First-principles data

Crystal  Case  Functional  Remark  Result
CH2CHCCH on Cu(111)  -  RPBE//rev-vdW-DF2  the same calculation in rev-vdW-DF2 missed its lab check  E_ads (negative if bound) -0.42 eV; formation energy w.r.t. CH4(g) + H2(g) 6.70 eV
a-HfO2 on a-Al2O3  Hf atom (bonded to 6 O at 1.98 to 2.65 Å and 1 Al at 2.90 Å; 1.8 Å from the defect's centre; 0.3 Å into the amorphous HfO2 from the interface) at an O vacancy (charge 0; 0.5 Å into the amorphous Al2O3 from the interface) in a stack  HSE06 ΔSCF  atoms' shifts narrowly missed their lab check; one small model of the interface; the frozen core made Hf's shifts 21% too large in test molecules  EB(Hf 4f, with defect) − EB(Hf 4f, same atom without defect) -0.63 eV